DFT results

Tl4CuO2I2 [Fmmm] by r2SCAN+rVV10 → crystallographic density D$_{x}$ 7.77 g/cm3, cohesive energy (E$_{coh}$) 3.12 eV atom⁻¹
Sn$_{3}$IrRh$_{2}$Zr$_{3}$ [P-62c] by r²SCAN → crystallographic density D$_{x}$ 9.90 g/cm3, cohesive energy (E$_{coh}$) 5.81 eV atom⁻¹, N(E$_{F}$) 0.368 per eV per atom
NiWN2 [P63/mmc] by r2SCAN+rVV10 → crystallographic density D$_{x}$ 11.88 g/cm3, ΔE vs. competing phases 6 meV per atom, cohesive energy (E$_{coh}$) 6.11 eV atom⁻¹, N(E$_{F}$) 0.11 per eV per atom
Rb3VCl5 [P21/m] by r2SCAN+rVV10 → crystallographic density D$_{x}$ 3.24 g/cm3, ΔE vs. competing phases 38 meV per atom, cohesive energy (E$_{coh}$) 3.67 eV atom⁻¹